First-principles data

tetragonal Ca₂Rh₃CuSn₄ (P4̄m2); DFT (r2SCAN); ε_2^inter(3 eV) 7.1; ε_2^inter(5 eV) 6.7
Ho2Au2In (P4/mbm); DFT (r2SCAN); 5p-projected electron count per In site in the occupied bands 2.4; DOS-weighted average of E − E_F over occupied In 5p states -2.37 eV
tetragonal CaRuIrB₂ (I4̄m2); DFT (r2SCAN); atomic volume 15.4 A^3/atom
hexagonal ScI₂ (P6₃mc); r2SCAN+rVV10; site-resolved magnetic moment (Sc) 0.31 μ_B
triclinic Ba₂Mg₇F₁₈ (P1̄); DFT (r2SCAN); shear modulus 41.8 GPa; Young's modulus of elasticity 107 GPa; negative ratio of transverse to axial strain 0.27; calculated density 3.98 g cm⁻³; bulk modulus (K) 77.9 GPa; universal anisotropy index A^U 0.18
LiGdCu2F8 (I222); DFT (r2SCAN); electron mass parallel to the c-axis 4.3 m₀; effective mass of electrons along the crystallographic b axis 8.1 m₀; electron effective mass along [100] 23 m₀
cubic La₄IrGa₁₂ (Im3̄m); DFT (r2SCAN); electronic density of states N(E_F) with SO coupling 0.37 per eV per atom
rhombohedral BeTe (R3̄m); r2SCAN+SOC; valence-band spin splitting 0.00 meV; valence-band spin-splitting coefficient α 0.00 eV Å; CB spin splitting 0.00 meV; k-linear conduction-band spin-splitting coefficient 0.00 eV Å
half-Heusler ZrNiPb; r2SCAN shifted to the HSE06 gap+SOC; n(0) 4.60; ε_∞ 21.2; refractive index at a wavelength of 589 nm 4.67; absorption threshold for vertical transitions at α = 1 μm⁻¹ 0.92 eV; calculated onset–gap separation (E_onset − E_gap) 0.52 eV; absorption threshold for vertical transitions at α = 10 μm⁻¹ 1.32 eV
trigonal Zr₈Al₂C₃N₃ (P3̄m1); DFT (r2SCAN); unscreened plasma energy of the conduction electrons 2.62 eV; unscreened plasma energy (minimum over polarisation directions) 1.94 eV; position of the lowest plasmon resonance 15.60 eV; localized surface plasmon resonance quality factor −ε_1/ε_2 at 633 nm 0.01; fraction of incident sunlight absorbed by an opaque specimen 44 %; T_lum (film thickness 10 nm) 24 %
monoclinic Sr₂CaAl₂Sb₄ (C2/m); r2SCAN+rVV10; real part ε_1 of the complex permittivity for 633 nm light 15; ε″(633 nm) 8.5
cubic Au₃NbSe₄ (P4̄3m); r2SCAN+SOC; r2SCAN-calculated gap including spin-orbit effects 0.71 eV
C5H3Cl2HgI2N (C2/c); r2SCAN+rVV10; CBM effective mass 1.70 m₀
trigonal RbBiSnBr₆ (P312); r2SCAN+rVV10; formation energy -1.07 eV/atom
TlZnSbCl6 (P312); r2SCAN+SOC; valence-band spin splitting 0.00 meV; valence-band spin-splitting coefficient α 0.05 eV Å; CB spin splitting 250 meV
KVBr2F4 (C2/m); hybrid DFT (HSE06); calculated direct band gap 1.72 eV; bandgap calculated with spin–orbit coupling (SOC) 1.69 eV